DFT results

Within DFT-r2SCAN, H interstitial in amorphous Ga-Zn-O (Ga:Zn = 1:5) (+1 charge, hydroxyl H on an O linked to Zn at 1.92, 1.95 Å, next O at 1.77 Å from H) (remark: a learned potential made the glass; this method's wavenumbers just missed their lab check) is found to have a harmonic wavenumber of the O–H stretching mode of 3186 cm-1, an O–H bond length of 0.991 angstrom and a Bader net charge on hydrogen of 0.62 e. The reaction O-H* + MoCl5 → O-MoCl4* + HCl at a full inhibitor layer of acetylacetone (enol) (bound by Hacac + OH* → C5H7O2* + H2O; 3.0 per nm²) on hydroxylated monoclinic ZrO2(-111), with 4.5 bridging OH per nm² (1.33 nm² cell, gas at 10 Pa) was studied in transition-state theory on r2SCAN+rVV10 (remark: not checked against measurements; an unconfirmed saddle; the adsorbed precursor is ionized, so this holds only at about one per cell; with estimated vibrations), where its Arrhenius E$_{a}$ of the reaction from the adsorbed state at 400 °C equals 1.86 eV, its log10 of the attempt frequency for reaction from the adsorbed state in s⁻¹ at 400 °C equals 12.4 and its lg(k/s⁻¹) for the reaction starting from the adsorbed state, 400 °C equals -1.6. Within r2SCAN-D4//ωB97X-D3(BJ), gaseous Fe(CO)4(OH2) (name: aquatetracarbonyliron) (remark: not checked against measurements; the double hybrid and the other functionals disagree) is found to have a first vertical ionization energy of 7.90 eV, an adiabatic ionisation energy of 7.20 eV, a vertical electron affinity (VEA) of 1.08 eV and an AEA to a weakly bound anionic complex of fragments of 2.39 eV. single Ru atom on freestanding monolayer 1H-WSe$_{2}$ with an O_Se substitutional defect in the upper face was studied in rev-vdW-DF2 on r2SCAN+rVV10 geometries (remark: the same calculation in r2SCAN+rVV10 missed its lab check), where its energy of the transition state for crossing the sheet, with the free atom as zero equals -1.26 eV and its ΔE$_{TS}$ for passing through the sheet (ref. adatom on pristine sheet) equals 1.25 eV. CH$_{3}$NH_ad → CH$_{3}$_ad + NH_ad on NiSi(010) (Ni/Si-term., b < a < c) was studied in harmonic transition-state theory on rev-vdW-DF2 (remark: this method missed its lab check on barriers), where its 200 °C forward rate constant, log10(k/s⁻¹) equals -5.3, its 300 °C forward rate constant, log10(k/s⁻¹) equals -2.1, its 400 °C forward rate constant, log10(k/s⁻¹) equals 0.2 and its log10 of the reverse rate coefficient in s⁻¹ per surface site at 300 °C, for unit coverages of the reacting species equals -10.3. Within optB88-vdW//r2SCAN+rVV10, RuO4 adsorbed on a full inhibitor layer of 1,3-dimethylimidazol-2-ylidene (bound by IMe + H* → C5H9N2*; 0.7 per nm²) on amorphous SiO$_{2}$ surface with an OH density of 4.1 nm⁻² (surface cell area 1.45 nm²) (remark: not checked against measurements; one patch of a glass that a learned potential made; the slab has a lower form) is found to have a molecular adsorption energy (negative if bound) of -0.66 eV. polar o-ZrO$_{2}$ with 6.25% of the cations replaced by Ti (biaxially strained (0%) (001) film, single Zr$_{30}$Ti$_{2}$O$_{64}$ SQS, coherent polarization reversal through the tetragonal structure) was studied in DFT (LDA) (remark: the same calculation in r2SCAN+rVV10 missed its lab check; real films switch at far lower fields), where its intrinsic coercive field from the maximum slope of the switching path, forward equals 8.7 MV/cm and its intrinsic coercive field from the maximum slope of the switching path, backward equals 10.8 MV/cm. Within LAK ΔSCF on r2SCAN geometries, the nearest metal to an H on metal at an O vacancy holding one H (charge -1; with two electrons trapped on metals) in amorphous In-Ga-Zn oxide (In:Ga:Zn = 1:4:1) (remark: not checked against measurements; a learned potential made the glass; without the cell's charged background, about 0.2 eV higher per unit of positive charge; some sites may ionize in a larger cell; some sites include a lasting rearrangement of the glass; most sites are probably less stable than at charge +1) is found to have a mean Ga 2p core-level binding-energy shift over 6 Ga sites (relative to the Ga mean in the defect-free film) of -0.21 eV, a lowest Ga 2p chemical shift from the mean gallium binding energy in the defect-free film (6 sites where the atom is gallium) of -0.49 eV, a Ga 2p binding energy minus its mean over Ga atoms in the defect-free film, highest of 6 sites where the atom in question is Ga of 0.37 eV, an average Ga 2p BE shift for the 3 sites with 3 O and 1 H nearest neighbors (vs. the Ga mean in the defect-free film) of -0.24 eV and an average Ga 2p BE shift for the 3 sites with 4 O and 1 H nearest neighbors (vs. the Ga mean in the defect-free film) of -0.19 eV. Within r2SCAN with HSE06 band edges, Sn on Ti's site in Pb2ZrTiO6 in R3m (with the pure elements as reservoirs) (remark: not checked against measurements) is found to have a formation energy ΔE$_{f}$ with the Fermi level at the center of the bandgap of 4.59 eV and a defect charge state q (E$_{F}$ at midgap) of 0.00 e. Within DFT (LDA), the monoclinic P21/c phase of ZrO$_{2}$ with 12.5% of its cations replaced by silicon atoms grouped on neighbouring sites (Zr$_{28}$Si$_{4}$O$_{64}$ periodic cell, no epitaxial constraint, relaxed lattice) is found to have a one third of the trace of the static dielectric tensor at fixed strain of 18.9, a smallest principal component of the clamped static dielectric tensor of 16.3, a second-largest principal static permittivity at constant strain of 18.0 and a highest principal component of the static clamped-strain permittivity of 22.4. the gas-phase dissociative ionization e⁻ + InMe2(nPr) → InMe(nPr)⁺ + CH3 + 2 e⁻ was studied in r2SCAN-D4//ωB97X-D3(BJ) (remark: not checked against measurements), where its thermodynamic energy threshold E$_{thr}$ at 0 K equals 8.12 eV. The reaction HfCp(NMe2)3 → C11H22HfN3* + H* (by C-H scission; HfCp(NMe2)3 = (cyclopentadienyl)tris(dimethylamido)hafnium) at a full inhibitor layer of acetylacetone (enol) (bound by Hacac → C5H7O2* + ½ H2; 2.7 per nm²) on clean copper (111) surface (surface cell area 1.48 nm²) was studied in r2SCAN+rVV10 (remark: not checked against measurements; the inhibitors move aside, over an unknown barrier), where its transition-state level, with the zero of energy at the separated reactants equals 0.72 eV, its surface reaction barrier starting from the adsorbed state equals 1.43 eV and its ΔE$_{TS}$ = E$_{TS}$(with inhibitor) − E$_{TS}$(without inhibitor), best site on each surface equals 1.36 eV. Within CCSD(T)//ωB97X-D3(BJ), the gas-phase reaction HfCl4 + Si(NH2)(OSiH3)3 → Hf(NH2)Cl3 + SiCl(OSiH3)3 (second reactant: a molecular model of an amino group on oxide; surface modeled: silicon oxynitride) (remark: not checked against measurements; the pair has a much lower bound form, so the molecule may stay on the site instead) is found to have a reaction enthalpy ΔH$_{r}$ (298 K) of 45.6 kJ mol⁻¹. Within DFT-PBEsol, the band of the umbrella of CH3 bonded to Si (one mode per cell) at the reacting site before the step Cl* + SiMe3* → SiMe3Cl (earlier: SiMe3Cl dissociates at its bond to Cl) on adsorbate-free Ru(0001) (1.0 nm² surface cell) (remark: such values missed their lab check in r2SCAN+rVV10) is found to have a ν̃_harm of 1178 cm-1. the decomposition of surface-bound CH$_{3}$CH$_{2}$CHC to surface-bound CH$_{2}$CH$_{2}$CHC and hydrogen adatom on Rh(211) was studied in r2SCAN+rVV10//rev-vdW-DF2 (remark: the same calculation in rev-vdW-DF2 missed its lab check; the slab's lower magnetic state isn't used), where its E$_{TS}$ − E$_{IS}$, with the adsorbed reactant as initial state equals 0.55 eV. Within HSE06 + transition-state theory with a kT/h prefactor, a Ga dangling bond (backed by three N) near the interface of Si3N4 on the polar faces of GaN (0.6 Å into the GaN from interface 1, the Ga face, (0001), of GaN against Si3N4, total charge 0, reaction: Ga-H → bare Ga + H on a nearby anion) (remark: one path at one site in one model; a route with other bond changes is lower; not checked against measurements) is found to have a log10 of the ZPE-corrected forward rate constant in s⁻¹ at 125 °C of -19.7, a log10 of the ZPE-corrected forward rate constant in s⁻¹ at 400 °C of -6.1, a log10 of the ZPE-corrected reverse rate constant in s⁻¹ at 125 °C of -1.9 and a log10 of the ZPE-corrected reverse rate constant in s⁻¹ at 400 °C of 4.4. Within RPBE//r2SCAN+rVV10, the reaction HF(g) → HF(surface, split or whole) on HF-adsorbed Si(100) (θ = 5.1 HF/nm², clean starting surface: p(2×2), buckled dimers) (1.18 nm² supercell) (remark: r2SCAN+rVV10 missed its lab check on metals; a rebuilt layer, which a real surface needn't reach) is found to have a mean energy of reaction for building up this coverage from zero of -2.08 eV and an interval-averaged reaction energy (coverage from 3.4/nm² to the current coverage) of -1.03 eV. Within r2SCAN+rVV10, RuO4 adsorbed on a full inhibitor layer of butanoic acid (bound by nPrCOOH + NH2* → C4H7O2* + NH3; 4.3 per nm²), less one molecule per cell, on amorphous Si3N4 with 4.3 NH2 and 4.3 NH per nm² (1.16 nm² cell) (remark: not checked against measurements; one patch of a glass that a learned potential made; the slab has a lower form) is found to have a molecular adsorption energy (negative if bound) of -0.51 eV. Cu on Al's site in Cu3Al in Pmmn (with the a axis shorter than b) was studied in RPBE + dilute-defect thermodynamics (remark: not checked against measurements), where its effective formation energy at 300 °C in the stoichiometric crystal equals 0.32 eV, its Arrhenius formation energy at 300 °C in Al-rich material (0.2 at.% excess Al) equals 0.58 eV and its Arrhenius formation energy at 300 °C in Cu-rich material (0.2 at.% excess Cu) equals 0.07 eV. Within ωB97X-D3(BJ), gaseous AlMe3(OMe2)⁻ (doublet, in loosely held pieces, anion of: (dimethyl ether)trimethylaluminium) is found to have an Al Hirshfeld charge of 0.43 e and an unpaired spin population on aluminum from Hirshfeld analysis of 0.01. a single H atom trapped in an O vacancy in amorphous InGaZnO$_{4}$, cooled at 3 K/ps (Fermi level at the CB minimum, reservoirs ½O$_{2}$ and ½H$_{2}$) was studied in DD-PBE0 (remark: a learned potential made the glass; not checked against measurements; some of its traps are shallow in r2SCAN, and may ionise in a larger cell), where its formation energy standard deviation among defect sites, charge -1 equals 0.49 eV. a free-standing (112) film of 6 cation layers cut from anatase (I41/amd) TiO2 (with 1 HCl taken up on each face per 29 Å² cell) was studied in r2SCAN+rVV10 (remark: not checked against measurements), where its mean cation–anion bond length in cation layer 1 (numbered from the surface, average of the two faces) equals 1.937 angstrom, its mean cation–anion bond length in cation layer 2 (numbered from the surface, average of the two faces) equals 1.940 angstrom and its mean cation–anion bond length in cation layer 3 (numbered from the surface, average of the two faces) equals 1.945 angstrom. an isolated pair of neutral He and Ba atoms (lowest electronic state found, spin-unrestricted) was studied in scalar-relativistic r2SCAN, where its spin-squared expectation value ⟨S²⟩ at 3.75 Å equals 0.29 and its spin-squared expectation value ⟨S²⟩ at 4 Å equals 0.00. Within harmonic transition-state theory on optB88-vdW//rev-vdW-DF2, cyclo[CH(SiH)CHCHCHCH]* → Cp(ads) + SiH* on the Si-terminated (10$\bar{1}$2) surface of NbSi$_{2}$ (remark: the same calculation in rev-vdW-DF2 missed its lab check on barriers) is found to have a 200 °C forward rate constant, log10(k/s⁻¹) of 9.5, a 300 °C forward rate constant, log10(k/s⁻¹) of 10.4, a 400 °C forward rate constant, log10(k/s⁻¹) of 11.0 and a log10 of the reverse rate coefficient in s⁻¹ per surface site at 300 °C, for unit coverages of the reacting species of 7.8. A Ga atom (bonded to 4 O; 3.60 Å from the defect) at an O vacancy holding one H (charge -1; as H on metal; the missing O was bonded to 3 In and 1 Ga; nearest metals In at 2.0 Å, Ga at 2.1 Å, In at 2.2 Å, In at 2.4 Å and Ga at 3.2 Å) in amorphous InGaO_x (In/Ga = 1/1) was studied in DFT-r2SCAN (remark: such values missed their lab check; a learned potential made the glass; it may ionize in a larger cell; metals trap two of the electrons, and in HSE06 such forms are almost never as stable as charge +1), where its ⁷¹Ga C_Q equals 18.4 MHz and its quadrupolar asymmetry parameter η$_{Q}$ equals 0.28. Within DFT-r2SCAN, an In atom (bonded to 6 O; 2.53 Å from the defect) at interstitial H (charge -1; as a hydroxyl; nearest metals Ga at 2.3 Å, In at 2.5 Å, In at 2.7 Å, In at 2.9 Å and Zn at 3.2 Å) in a-InGaZnO (In:Ga:Zn = 2:2:1) (remark: such values missed their lab check, which had only other elements; a learned potential made the glass; metals trap two of the electrons, and in HSE06 such forms are almost never as stable as charge +1) is found to have a C_Q(¹¹⁵In) of -255 MHz and a quadrupolar asymmetry parameter η$_{Q}$ of 0.22. One CH4 molecule in carbon-doped oxide (SiCOH) with two CH3 for every three Si (amorphous Si$_{27}$C$_{18}$O$_{45}$H$_{54}$ model) (at one supercell's bottleneck, with a closest H–H contact of 2.15 Å and its centre 1.77 Å from the nearest atom of the empty host) was studied in r2SCAN+rVV10 (remark: not checked against measurements; the glass is a bond-switching model; the gas only turns or shifts at the saddle; one of the path's saddles is unconfirmed, so the barrier may be too low; a lower path may be missing; the top is approximate, as no saddle converged), where its gas permeation barrier, taken as the maximum insertion energy along the easiest path through the glass with respect to the free gas equals 0.13 eV, its E$_{TS}$ − E$_{min}$ for diffusion (TS: highest point of the easiest path through the glass, min: lowest-energy site) equals 0.40 eV and its zero-point energy (ZPE) correction to the energy barrier for permeation equals 0.07 eV. Within DD-RSH-CAM, the As$_{\mathrm{O}}$ defect in O4 Si1 Zr1 in I4$_{1}$/amd is found to have a closest arsenic–silicon distance, charge state 0 of 2.12 angstrom, an As displacement from the ideal lattice site, charge state 0 of 0.23 angstrom, a closest arsenic–silicon distance, charge state -1 of 2.08 angstrom and an As displacement from the ideal lattice site, charge state -1 of 0.49 angstrom. Within ωB97M-V//ωB97X-D3(BJ), the gas-phase dissociative electron attachment e⁻ + Cu(OMe) → Cu + OCH3⁻ (remark: not checked against measurements) is found to have a thermodynamic energy threshold E$_{thr}$ at 0 K of 1.00 eV. cyclo[CH(SiI)CHCHCHCH] adsorbed on Sc/Si-terminated ScSi(010) (axes c < a < b) was studied in optB88-vdW//rev-vdW-DF2 (remark: the same calculation in rev-vdW-DF2 missed its lab check; some starts fell apart, so it may be short-lived), where its formation energy w.r.t. HI(g) + SiH$_{4}$(g) + CH$_{4}$(g) + H$_{2}$(g) equals 3.61 eV. Within scalar-relativistic r2SCAN, a free pair of neutral argon and scandium atoms (pair potential normalized to the Coulomb repulsion of the bare nuclei, lowest electronic state obtained) (remark: not checked against measurements) is found to have a screening function φ(0.2 Å) of 0.271, a screening function φ(0.25 Å) of 0.219, a screening function φ(0.3 Å) of 0.174, a screening function φ(0.35 Å) of 0.139, a screening function φ(0.4 Å) of 0.113 and a screening function φ(0.45 Å) of 0.0935. Within DFT-HSE06, interstitial H near the interface of amorphous Al2O3 on amorphous In3GaZn2O8 (3.6 Å into the amorphous In3GaZn2O8 from interface 2, bonded to 1 O at charge +1, bonded to 1 In + 1 Zn at charge -1) (remark: one site in one model) is found to have a net spin magnetic moment in charge state -1 of 0.00 Bohr magnetons, a length of the shortest bond formed by the H atom, with In, charge state -1 of 1.778 angstrom and a q$_{IAO}$(H), charge state -1 of -0.28 e.